Calculated properties

Compound; Symmetry; System; Theory; Remark; Result
Li6CuB4O10; P1; neutral Li vacancy defect (site 6 of 6), 42-atom cell; AM05; -; "total magnetization of the cell 1 μB; maximum local spin moment 0.566 μB"
Zr3Fe2Ir; P4/mmm; -; PBEsol; -; total magnetic moment per atom 0.2 Bohr magnetons per atom
TaNbSn2S4Se4; P-1; -; r²SCAN+D3(BJ); -; average distance d_avg from Ta to the 6 nearest atoms 2.517 Å
Fe2Ge(110); I4/mmm; 10.8 Å film; r²SCAN+rVV10; -; total magnetic moment per atom 1.7 Bohr magnetons per atom
SrIrZn2(11-20); R-3m; 10.7 Å film; OFR2; -; DOS within ~0.2 eV of E_F 0.554 states/eV per atom
NbAu4Ag(110); P4/mmm; 6.1 Å film; r²SCAN+SOC; doubtful: it includes the strain energy of another functional's geometry; E_surf 1.4 J m-2
ZrTi2VN4; F222; -; HSE06; doubtful; maximum local spin moment 2.154 μB
Au4CuGa; Cmmm; -; r²SCAN; -; heat of formation -0.1 eV atom⁻¹
Zr2ZnN(11-20); R-3m; 4.9 Å film; r²SCAN; -; E_surf 1.9 J m-2
HfZrMoZn(110); F-43m; 4.7 Å film; optB88-vdW; -; electron work function 4.3 eV
Cd4STe3; Pmn21; -; rSCAN; doubtful: it includes the strain energy of another functional's geometry; heat of formation -0.6 eV atom⁻¹
Ag2HgGeTe4(100); I-42m; 15.8 Å film; r²SCAN+D3(BJ); -; valence band maximum below the vacuum level 5.6 eV
NbWMo; -; film with its surfaces parallel to the (110) planes, about 8 Å thick ({10-10} on the underlying hexagonal axes), with Co for the outermost W; optB88-vdW; -; electron work function 3.8 eV
Cd2Zn2S3Te(11-20); R3m; 4.0 Å film; r²SCAN; -; "mean distance to the closest neighbouring atom 2.371 Å; slab thickness d between the centres of the outermost atoms 3.355 Å; minimum distance between any two atoms 2.244 Å"
Mg2Pd3Zn4; C2/m; (010) surface, 7.8 Å film; r²SCAN; -; "mean distance to the closest neighbouring atom 2.588 Å; slab thickness d between the centres of the outermost atoms 6.239 Å; minimum distance between any two atoms 2.539 Å"
Mg4IrRh3; R-3m; -; r²SCAN+D3(BJ); doubtful: it includes the strain energy of another functional's geometry; heat of formation -0.4 eV atom⁻¹
Sr2PdTeO6; C2/m; Se on the Te site, 25% Se; HSE06; -; "cell length a 10.70 Å; b 5.345 Å; c 5.058 Å; average distance from the dopant site to its 6 nearest neighbors 1.818 Å; atomic volume change ΔΩ/Ω_0 -1.784 %"
GeGa4Se7; Pc; -; HSE06; -; "theoretical largest spacing between adjacent energy levels near the Fermi level 2.501 eV; theoretical energy gap between occupied and unoccupied states 2.501 eV"
PbCdI4; C2/m; two-dimensional crystal, 1 layer; r²SCAN+D3(BJ); -; valence band maximum below the vacuum level 6.4 eV
TlSe-type InGaSe2; I4/mcm; neutral Ga vacancy, 32-atom cell; HSE06; -; DOS within ~0.4 eV of E_F 0.300 states/eV per atom
ZnGa4Al5; P2/m; -; PBEsol; without LO-TO splitting; top zone-centre optical mode 244 cm^-1
CaFeNiSi2(100); I-4m2; 9.7 Å film; WC; -; total magnetic moment per atom 0.2 Bohr magnetons per atom
Al2CO(110); I-42d; 7.8 Å film; r²SCAN; -; E_surf 2.1 J m-2
ZrS; P4/nmm; Sc on the Zr site, 1 in 16; HSE06; -; DOS within ~0.4 eV of E_F 0.473 states/eV per atom
Ag2Bi2O2SSe; P4mm; Sn on the Bi site (site 2 of 2), 1 in 8; SevenNet-l3i5+D3(BJ) (machine-learned potential); -; substitution energy E_sub 0.0 eV
La2Pd2O5; P42/m; Ag substituting for Pd, 1 in 8; HSE06; -; "theoretical largest spacing between adjacent energy levels near the Fermi level 1.756 eV; theoretical energy gap between occupied and unoccupied states 1.756 eV; total magnetization of the cell 1 μB; maximum local spin moment 0.409 μB"
L12 TiIr3(111); Pm-3m; 4.4 Å film; PBEsol; doubtful; DOS within ~0.2 eV of E_F 0.779 states/eV per atom
BaSrAg2Te2F2; P4mm; Cl on the F site, 1 in 8; HSE06; doubtful: it includes the strain energy of another functional's geometry; substitution energy E_sub 2.6 eV
Zr3CoNi2Al3; -; film with its surfaces parallel to the (10-10) planes, about 12 Å thick (on the ordered crystal's own axes), with Fe for the outermost Ni; PBEsol; -; "DOS within ~0.2 eV of E_F 0.969 states/eV per atom; degree of spin polarisation around E_F -2.89 %; maximum local spin moment 0.281 μB"
ScNi2Zn10; P-1; Ag substituting for Ni, 1 in 4; PBEsol; -; DOS within ~0.4 eV of E_F 0.426 states/eV per atom
Rh6SnSb; Fm-3m; In substituting for Sn, 1 in 4; HSE12s; -; DOS within ~0.4 eV of E_F 0.523 states/eV per atom
Ta2Nb2C5; Cm; -; PET-OMat-S (machine-learned potential); -; cell volume per atom 12 Å³/atom